formula  space group  case  functional  remark  result
amorphous SiO2 with 4.1 OH per nm²  -  Al atom (in C6H20AlN3; bonded to 3 N, and to O of the surface) of reacted Al(NMe2)3 (turned into C6H20AlN3 (with H2 from the slab, on O)), coverage 0.69 per nm²  HSE06 ΔSCF on r2SCAN+rVV10 geometries  its lab check passed, but had no case like this; one small patch, and a learned potential made the glass; the surface is metastable, as it has a lower form; its calibration, in a metal, may not carry over; other products may be lower  Al 2p3/2 core-level binding energy (CLBE, from the surface's pre-adsorption vacuum level, aligned to one measured peak) 79.89 eV
O-covered Mo(110) (0.50 ML, threefold sites, 2×1)  -  C atom (in C5H7O2; bonded to O and 2 C; one of 2 alike) of reacted acetylacetone (enol) (split into C5H7O2 (on Mo) and H (on Mo)), surface coverage 0.89 nm⁻²  RPBE ΔSCF on r2SCAN+rVV10 geometries  not checked against measurements; other products may be lower  core-level C 1s binding-energy shift (relative to C bonded to O and 2 C in gaseous Hacac, 1.25, 1.43 and 1.50 Å from its heavy neighbours, after adding the adsorbate-free surface's work function) -2.45 eV
InGaZnO4 in a low-density amorphous state at 4.75 g/cm³  -  O atom (neighbours Ga at 1.86 Å (which has 4 O), Ga at 1.88 Å (3 O), In at 2.15 Å (5 O); 2.36 Å from the defect) at an O vacancy (charge +1; the missing O was bonded to 2 In and 1 Ga; nearest metals Ga at 1.7 Å, In at 2.3 Å, In at 2.3 Å, Ga at 3.3 Å and Zn at 3.3 Å)  r²SCAN  a learned potential made the glass; this form is never the stable one in HSE06  s-like net spin within the atom's PAW radius 0.013 electrons; p contribution to the atom's net spin in its projector augmented-wave (PAW) sphere 0.033 electrons
slab model of the orthorhombic Pca21 HfO2 (111) surface (free-standing, 8 cation layers)  -  polar axis: c, in-plane lattice: relaxed, reference area: as cut, adsorbates: none  r2SCAN+rVV10  not checked against measurements  distance between cation planes 7 and 8, counting from the positively polarised side 2.962 angstrom
diamond cubic Si  Fd-3m  S on Si's site next to Te on Si's site, charge 0, atom: Te with 3 Si at 2.57 Å and 1 S at 3.21 Å, part of the defect  HSE06 ΔSCF on r2SCAN geometries  such values missed their lab check, which had only other elements; one k-point can split like atoms by about 0.3 eV; less sure, as charge may have moved towards the hole  Te 3d BE shift referenced to the tellurium-on-silicon defect with charge +2 -1.72 eV
Ru(0001) with adsorbed CO2  -  -  detailed balance with unit sticking on r2SCAN+rVV10//rev-vdW-DF2  the same calculation in rev-vdW-DF2 missed its lab check on binding energies  desorption rate constant at 200 °C, log10(k/s⁻¹) 8.4; desorption rate constant at 300 °C, log10(k/s⁻¹) 9.7; desorption rate constant at 400 °C, log10(k/s⁻¹) 10.6
a-Al2O3 with a surface OH coverage of 7.2 per nm²  -  MoO2Cl2 adsorbed on a full inhibitor layer of methanesulfonic acid (bound by MeSO3H + OH* → CH3SO3* + H2O; 3.6 per nm²), less one molecule per cell,, 1.11 nm² periodic slab, gas held at 10 Pa  transition-state theory on optB88-vdW//r2SCAN+rVV10  not checked against measurements; one patch of a glass that a learned potential made; the slab has a lower form; with estimated vibrations  log10 of the fractional coverage of physisorbed or chemisorbed intact molecules in equilibrium with the gas at 400 °C, not counting reactions -3.9
clean (110) surface of tungsten  -  reaction MoOF4 → MoF4* + O* at a full inhibitor layer of acetic acid (bound by AcOH → C2H3O2* + ½ H2; 7.4 per nm²), less one molecule per cell,, 1.48 nm² periodic slab, gas held at 10 Pa  transition-state theory on optB88-vdW//r2SCAN+rVV10  not checked against measurements; the inhibitors move aside, over an unknown barrier; with estimated vibrations  kB T² d ln k/dT for the reaction from the adsorbed state at 400 °C 0.08 eV; lg(k/s⁻¹) for the reaction starting from the adsorbed state, 400 °C 12.7; common logarithm of the rate coefficient for the reverse process (per second) at 400 °C 9.7; log10 of the gross forward rate per site in s⁻¹ at 400 °C, not corrected for the reverse reaction 4.2